## SiTeO4 [Cmmm]
TPSS results
remark: doubtful: it includes the strain energy of another functional's geometry
formation enthalpy: -1.55 eV atom⁻¹

## Mo1 Se1 Te1 [P-6m2]
optB88-vdW results
formation enthalpy: -0.43 eV atom⁻¹

## Mo1 N2 Ta1 [Imm2]
MACE-MPA-0 (machine-learned potential) results
formation enthalpy: -0.74 eV atom⁻¹

## ordered InGa0.5Al0.5Se3 [P-6m2]
r2SCAN results
formation enthalpy: -0.61 eV atom⁻¹